DFT results

crystal & symmetry & system & theory & remark & result \\
\hline
Sr4MgZn3 & I41/amd & - & r2SCAN & - & enthalpy of formation -0.12 eV atom⁻¹ \\
gallium niobate & P-1 & - & HSE06 & - & calculated band-gap energy 5.12 eV \\
ordered Sn$_2$CTe$_{0.5}$Se$_{0.5}$ & P-6m2 & - & r²SCAN+SOC & - & average volume per atom 20.3 Å^3/atom \\
PuRu3C & Pm-3m & - & PBEsol & - & average volume per atom 13.9 Å^3/atom \\
titanium orthosilicate & Cmmm & - & PBEsol & - & enthalpy of formation -2.90 eV atom⁻¹ \\
C$_{20}$H$_{12}$Br$_2$N$_4$O$_4$ & Cc & - & HSE06+D3(BJ) & - & calculated band-gap energy 2.29 eV \\
Nb$_2$Ru$_5$Co & Pmmm & - & r2SCAN & - & cell parameter a 3.833 Å; lattice parameter b 3.840 Å; lattice parameter c 7.660 Å; density ρ 11.04 g/cc; average nearest-neighbor distance 2.683 Å \\
CsHgTlCl$_6$ & P312 & - & PET-MAD-S 1.6 (machine-learned potential) & - & c$_{44}$ 6.29 GPa; Poisson's ratio from the Hill-averaged bulk and shear moduli 0.370; longitudinal sound speed in the polycrystalline material 2.319 km/s; polycrystalline transverse sound velocity 1.052 km/s; Debye temperature from elastic constants 107.5 K \\
Sc2ZrCo3 & P4/mmm & - & vdW-DF-cx & doubtful: it includes the strain energy of another functional's geometry & enthalpy of formation -0.38 eV atom⁻¹ \\
Zr$_3$C$_4$ & Immm & - & r2SCAN & - & average volume per atom 12.4 Å^3/atom \\
C8H6N2O2S4 & P-1 & at 6 GPa & HSE06+D3 & - & calculated E$_g$^dir 1.360 eV; m$_h$* (harmonic average over directions) 0.425 m0 \\
CsMgBiCl$_6$ & P312 & P = 3 GPa & r2SCAN & - & calculated band-gap energy 4.19 eV \\